Simulation summary

HSE gives O vacancy near the amorphous ZrO₂/amorphous SiO₂ interface (1.2 Å into the a-ZrO₂ from interface 1) (remark: one site in one model; the glass itself may hold the carrier; the defect moves or rebonds away from this site; a lower structure may be missing; this method missed its lab check) a +2/0 CTL referenced to the VBM of amorphous ZrO₂ of 4.40 eV.
r2SCAN+rVV10 predicts that CHF₃ adsorbed on the clean In₀.₅Ga₀.₅As(110) surface (molecular adsorption, coverage 0.69 nm⁻²) (remark: the alloy is an ordered stand-in) has a deformation energy of the surface of 0.00 eV, an adsorbate deformation energy of 0.02 eV, an adsorbate-slab interaction energy, excluding deformation energies of -0.34 eV, a non-local van der Waals contribution to the adsorption energy of -0.15 eV, a change in zero-point energy upon adsorption of 0.01 eV and a maximum adsorbate vibrational wavenumber (harmonic approximation) of 3111 cm^-1.
LC-ωPBE-D3(BJ)/SMD//B3LYP-D4 gives the Si–Ge oxidation reaction between ClO⁻ and the SiH(GeH₃)(OH)–GeH₃ molecular cluster model of SiGe in aqueous solution (one-step oxidation pathway at c_etchant = 1 M, model with 3 additional explicit H₂O) (remark: this method missed its lab check; only the oxidant's O transfer was searched, and its Cl transfer may be much faster; ωB97M-V's barriers for Ge and SiGe are far above those from measured etch rates) a Gibbs free energy barrier at 25 °C (largest rise from the reactants or any preceding minimum) of 47.3 kJ/mol and a log10 of the pseudo-first-order Eyring rate constant per bond in s⁻¹ at 25 °C and 1 mol/L etchant of 4.5.
r2SCAN-D4//ωB97X-D3(BJ) gives the gas-phase ligand exchange WOF₄ + HN(CH₃)₂ → WO(N(CH₃)₂)F₃ + HF (remark: the same calculation in ωB97M-V missed its lab check on transition metals' reaction enthalpies) a reaction enthalpy ΔH_r (298 K) of 30.0 kJ/mol.
r²SCAN gives an O atom (bonded to 4 Zn; 3.69 Å from the defect) at an O vacancy (charge 0; the missing O was bonded to 1 Ga and 3 Zn; nearest metals Zn at 1.5 Å, Ga at 1.6 Å, Zn at 2.0 Å, Zn at 2.7 Å and Zn at 3.5 Å) in amorphous In-Ga-Zn oxide (In:Ga:Zn = 1:3:6) (remark: such values missed their lab check; a learned potential made the glass) a NQCC C_Q for ¹⁷O of 2.06 MHz and an EFG asymmetry parameter η of 0.71.
DD-PBE0 on HSE06 geometries gives Cl on O's site next to Ga on Zr's site in monoclinic ZrO2 in P21/c (charge -1, spin 1/2, on the O site with 3 Zr at a mean 2.09 Å, about C1 symmetry, nucleus: Zr with 7 O at 2.05 to 2.30 Å, 3.29 Å from the atom with the most spin) (remark: hardly checked against measurements for such a metal; this charge is never the stable one; much of the isotropic part may be the PAW potential's error; the isotropic part is numerically unsure by about 3 MHz; the orbital term is left out, and may be large; the isotropic part lacks core polarization) an a_iso(⁹¹Zr) of 7.75 MHz.
PBEsol on HSE06 geometries gives an O vacancy (charge 0; 1.3 Å into the amorphous SiO2 from the interface; nearest its centre are O at 1.8 Å, Si at 2.6 Å and O at 2.6 Å) in a stack of amorphous SiO₂ layer on beta-Ga₂O₃(2̄01) (remark: atoms' shifts narrowly missed their lab check; one small model of the interface) an initial-state ΔBE(O 1s) due to the defect (single atom, highest ΔBE of 3 site types 3.0 Å from defect center) of 0.27 eV, a defect-induced O 1s BE shift without final-state effects (one atom 3.1 Å from the defect center, lower signed value of the 2 site types there) of -0.43 eV, an initial-state ΔBE(O 1s) due to the defect (single atom, higher ΔBE of 2 site types 3.1 Å from defect center) of 0.25 eV, a defect-induced Ga 2p core-level binding-energy shift without final-state effects, for an individual atom 3.3 Å from the defect centre of -0.81 eV, a defect-induced O 1s core-level binding-energy shift without final-state effects, for an individual atom 3.5 Å from the defect centre of -0.46 eV and a defect-induced O 1s BE shift without final-state effects (one atom 3.7 Å from the defect center, lower signed value of the 2 site types there) of -0.10 eV.
RPBE on rev-vdW-DF2 geometries predicts that individual Hf atom on a free-standing 1H-TaS₂ monolayer in which O occupies one S site of the upper S plane (remark: not checked against measurements) has an energy barrier for penetration through the sheet from above, measured from the landing site of 2.88 eV and a penetration barrier from below, relative to the landing site of 2.51 eV.
r2SCAN ΔSCF gives W at the Ga position in GaP (charge -1, atom: P with 1 W at 2.33 Å and 3 Ga at 2.36 Å, 2.3 Å from the defect) (remark: such values missed their lab check, which had only other elements; one k-point can split like atoms by about 0.3 eV) a ΔBE(P 2p) vs. defect-free bulk of -0.51 eV, an initial-state term of ΔE_B(P 2p) (defective minus perfect crystal) of -0.53 eV and a screening contribution to the P 2p binding-energy shift with respect to the pristine crystal of 0.02 eV.
r2SCAN+rVV10 predicts that polar orthorhombic (Pca21) HfO2 with La on 6.25% of the cation sites and compensating vacancies on 1.56% of the O sites ((111) film at +1% biaxial strain, one quasi-random Hf30La2O63 cell, uniform polarization reversal through the tetragonal structure) has a transition-state cell volume normalised by the number of cation sites of 34.04 Å^3 and a calculated band gap (at the transition state) of 3.92 eV.
HSE gives a Si vacancy near the interface of nitrided SiO₂ on the polar faces of 4H-SiC (1.3 Å into the 4H-SiC from interface 2, the C face, (000-1), of 4H-SiC against nitrided SiO2, at a site bonded to 2 C + 2 N) (remark: one site in one model; the defect moves or rebonds away from this site; includes a wider rearrangement of the stack; not converged with the cell's size; this method missed its lab check) an E(+2/0) − E_V in terms of the 4H-SiC valence band edge of 1.59 eV, a +2/0 transition level below the CBM of 4H-SiC of 1.55 eV, a +2/0 CTL referenced to the VBM of amorphous SiO₂ of 3.87 eV and an E_CBM(a-SiO₂) − ε(+2/0) of 3.60 eV.
r²SCAN predicts that Pd at the La position in cubic La₂O₃ (at the 8a Wyckoff position with 6 O nearest neighbours, average distance 2.45 Å) has a nearest-neighbour Pd–O distance, charge state -2 of 2.08 Å, a displacement of Pd from the lattice site in charge state -2 of 1.28 Å, a nearest-neighbour Pd–O distance, charge state -3 of 2.07 Å and a displacement of Pd from the lattice site in charge state -3 of 1.46 Å.
r²SCAN predicts that Re at the Hf position in ferroelectric orthorhombic HfO₂ has a nearest-neighbour Re–O distance, charge state -5 of 2.05 Å and a displacement of Re from the lattice site in charge state -5 of 0.96 Å.
LAK with a full core hole on r2SCAN geometries predicts that an O atom (neighbours In at 2.06 Å (which has 4 O), In at 2.10 Å (5 O), In at 2.21 Å (6 O); 2.65 Å from the defect) at an O vacancy (charge +2; the missing O was bonded to 3 In; nearest metals In at 2.1 Å, In at 2.2 Å, In at 2.5 Å, In at 3.4 Å and In at 3.8 Å) in non-crystalline In₂O₃ (broadening of 1 eV, energy axis shifted so the ZnO peak matches experiment) (remark: such values missed their lab check; a learned potential made the glass) has a photon energy at which the O K-edge absorption cross section first reaches 0.25 Mb of 530.58 eV, a center of mass of the O K-edge XAS spectrum between 528 and 548 eV of 537.87 eV, a position of the 1st of 2 absorption peaks at the O K edge of 533.0 eV and an absorption peak position E_peak at the O K edge (peak 2 of 2) of 539.3 eV.
optB88-vdW//rev-vdW-DF2 gives the reaction Co(EtCp)2* → Co(EtCp)* + (EtCp)* on Si-terminated CoSi2(111) precovered with 4.7 I per nm² (slab cell with a surface area of 1.49 nm²) (remark: the same calculation in rev-vdW-DF2 missed its lab check on clean surfaces' barriers; DFT didn't follow the whole path) an apparent activation barrier, referenced to the gas-phase reactant of 0.59 eV.
r2SCAN+rVV10 on rescaled r2SCAN geometries gives migration of the Cl interstitial in Ni₂Si in Pnma, No. 62 (remark: not checked against measurements; the small cell strains the interstitial, raising its energy; the small cell strains the saddle, raising its energy; an unconverged hop may be higher) an activation energy for migration along [010] neglecting zero-point energy of 0.61 eV and an energy barrier for [010] diffusion with zero-point vibrational energy from r2SCAN of 0.61 eV.
rev-vdW-DF2 predicts that the dissociation of Si₂Cl₆* into SiCl₂SiCl₃* and Cl* on the Si-terminated NbSi₂(101̄2) surface precovered with 13.7 Si atoms/nm² (slab cell with a surface area of 1.53 nm²) (remark: this method missed its lab check on clean surfaces' barriers; the layer has a lower arrangement that the search missed; it binds differently on the clean surface) has a difference in gas-referenced transition-state energy between the covered and clean surfaces (covered − clean) of -0.15 eV.
PBE0-D3(BJ)//ωB97X-D3(BJ) predicts that the gas-phase ligand exchange PtH(CH3)(cod) + BH3 → PtH2(cod) + BH2CH3 (cod: 1,5-cyclooctadiene) (remark: not checked against measurements) has an enthalpy of the singlet transition state relative to the separated reactants at 298 K of -28.8 kJ/mol.
rev-vdW-DF2 predicts that the band of the antisymmetric C-H stretch of CH3 bonded to Ga (4 modes per cell) at the reacting site before the step O-GaMe2* + H2O → O-GaMe(OH)* + CH4 (earlier: GaMe3 binds at O-H and loses Me as CH4) on amorphous InGaZnO₄ surface carrying 6.9 × 10¹⁴ OH/cm² (1.2 nm² per periodic cell) (remark: such values missed their lab check in r2SCAN+rVV10; one small patch, and a learned potential made the glass) has an intensity-weighted average harmonic wavenumber of 3021 cm^-1.
r2SCAN+rVV10 gives a C atom (bonded to H, 2 C and Ru, and to Mo of the surface; C-C 1.44 to 1.49 Å, C-Ru 2.18 Å, C-surface Mo 2.46 Å) of intact adsorbed (benzene)(1,3-cyclohexadiene)ruthenium on clean (110) surface of molybdenum (coverage = 0.89/nm2) (remark: partly dissociated, with a bond stretched by over 18%) a carbon–hydrogen bond length of 1.13 Å and a z coordinate relative to the highest non-hydrogen atom of the slab without adsorbate of 2.4 Å.
r2SCAN+rVV10 on rescaled r2SCAN geometries gives interstitial I in IrSi in Pnma, No. 62 (other low-energy position, I in place of a host Si pushed off-site, I neighbors Ir ×6 and Si ×2, I offset 0.12 Å from the nearest regular Si lattice site) (remark: not checked against measurements; the lowest interstitial has a host atom off its site, which may take a high barrier to reach; the small cell strains the interstitial, raising its energy) an energy relative to the most stable r2SCAN site (I with 6 Ir and 3 Si neighbors, host Si displaced off the lattice sites) excluding zero-point energy of 0.08 eV.
r²SCAN predicts that an In atom (bonded to 5 O; to 4 O without the defect; 3.03 Å from the defect) at an O vacancy (charge +2; the missing O was bonded to 2 In and 2 Zn; nearest metals Zn at 2.1 Å, In at 2.3 Å, Zn at 2.5 Å, In at 3.0 Å and In at 3.6 Å) in In-Zn-O in the amorphous phase (In:Zn at. ratio 1:1) (remark: not checked against measurements; a learned potential made the glass; includes a lasting rearrangement of the glass; without the cell's charged background, about 0.2 eV higher per unit of positive charge; with the core hole its sign may differ) has an initial-state indium 1s core-electron binding energy minus its mean value in the film without defects of 0.53 eV and an initial-state In 1s core-level binding energy shift relative to the same atom in the defect-free structure of 0.13 eV.
RPBE gives a single carbon atom on the (100) face of aluminum (remark: not checked against measurements) an E_ads (vs. isolated atom, negative = bound) of -6.649 eV.
LAK on r2SCAN geometries predicts that a Zn atom (bonded to 6 O; 3.72 Å from the defect) at an O vacancy with one H 2.2 Å away (charge -1; as H on metal; the missing O was bonded to 1 In and 2 Ga; the metals nearest to the vacant site are Ga at 1.0 Å, Ga at 1.8 Å, In at 2.7 Å, In at 3.0 Å and Zn at 3.4 Å) in a-InGaZnO (In:Ga:Zn = 2:1:1) (remark: such values missed their lab check; a learned potential made the glass; metals trap two of the electrons, and in HSE06 such forms are almost never as stable as charge +1) has a nuclear quadrupole coupling constant C_Q of ⁶⁷Zn of 14.7 MHz.
HSE06 on r2SCAN geometries gives an O atom (bonded to 3 In and 1 Ga; 3.02 Å from the defect) at an O vacancy (charge +2; the missing O was bonded to 2 In and 1 Ga; nearest metals In at 1.9 Å, In at 2.3 Å, Ga at 2.6 Å, Ga at 3.1 Å and In at 3.2 Å) in In-Ga-O in the amorphous phase (In:Ga at. ratio 1:1) (remark: such values missed their lab check; a learned potential made the glass) a NQCC C_Q for ¹⁷O of 3.08 MHz.
optB88-vdW//rev-vdW-DF2 gives the reaction 7 AlH3(N(CH3)3)(g) + 3 [CuCl]3(g) → Cu9Al4(s) + 3 AlCl3(g) + 7 N(CH3)3(g) + 21/2 H2(g) (remark: this method missed its lab check, putting depositions too far uphill) a ΔE_elec of reaction of -12.50 eV, a Gibbs free energy change at 200 °C for gaseous reactants and products each at 1 bar of -18.45 eV, a Gibbs free energy change at 300 °C for gaseous reactants and products each at 1 bar of -19.60 eV and a Gibbs free energy change at 400 °C for gaseous reactants and products each at 1 bar of -20.76 eV.
GGA-PBEsol gives diffusion of palladium along the Σ3 (111)[11̄0] symmetrical tilt grain boundary in face-centered cubic copper (remark: the same calculation in r2SCAN missed its lab check) a migration barrier of the Pd_Cu–V_Cu complex in the [11̄0] direction of 0.91 eV and a migration barrier of the Pd_Cu–V_Cu complex in the [112̄] direction of 0.91 eV.
HSE06 on r2SCAN+rVV10 geometries gives anatase TiO₂ with 3 Ti replaced by B plus 1 B interstitial per 12 f.u. (relaxed to zero stress, lowest-energy configuration sampled) (remark: the same calculation in r2SCAN+rVV10 missed its lab check; the rutile cell is partly reconstructed; the rutile cell can't hold a distortion that may lower it; these methods wrongly put other TiO2 phases below rutile) an energy difference ΔE relative to the rutile structure of -41.8 meV per formula unit.
LAK on r2SCAN geometries predicts that MgZnO₂(Pmc21):Hf_Zn 6.25%, 1.3×10²¹ cm⁻³ (ordered alloy, periodically repeated neutral dopants, lattice constants fixed at the undoped r2SCAN values, no SOC) (remark: not checked against measurements) has a calculated average energy of the dopant-induced band in the gap above E_v of 2.91 eV, a calculated energy of the in-gap impurity band bottom with respect to the valence band edge of 2.46 eV, a calculated in-gap impurity band top (VBM = 0) of 3.02 eV, a degree of filling of the impurity band in the forbidden gap of 100 %, an in-gap IB weight on Hf of 3 % and a contribution of the atoms neighboring Hf to the in-gap impurity band of 2 %.
r2SCAN+rVV10 predicts that the tetragonal (P42/nmc) phase of Hf₀.₇₅Zr₀.₂₅O₂ doped with Mg on 3.12% of cation sites, with 1.56% of the O sites vacant for charge compensation (unstressed, disorder represented by a single Hf₂₃Zr₈MgO₆₃ quasirandom cell) (remark: this method missed its lab check; functionals disagree widely) has a mean static dielectric constant at fixed strain of 64.9, a lowest eigenvalue of the clamped static dielectric tensor of 18.5, an intermediate principal clamped static permittivity ε^S of 83.7 and an ε_max^S (static, largest principal value) of 92.6.
HISS gives oxygen interstitial near the heterointerface of an amorphous Al₂O₃ film on amorphous InGa₃Zn₂O₈ (4.4 Å into the amorphous InGa3Zn2O8 from interface 1, bonded to 1 In + 2 O at charge +2, bonded to 1 Ga + 1 In + 1 Zn at charge -2, Fermi level at the VBM of amorphous InGa3Zn2O8, against O2 molecules) (remark: one site in one model; the defect moves or rebonds away from this site; its depth differs with its charge; not checked against measurements) a ΔH_f (q = -1) of 3.46 eV and a ΔH_f (q = -2) of 5.22 eV.
CCSD(T)//ωB97X-D3(BJ) predicts that the gas-phase dissociative electron attachment e⁻ + C2F5CH=CH2 → CH2CHCF2CF2⁻ (as loosely held pieces) + F (parent molecule: 3,3,4,4,4-pentafluoro-1-butene) (remark: not checked against measurements) has a thermochemical threshold at 0 K of 3.52 eV.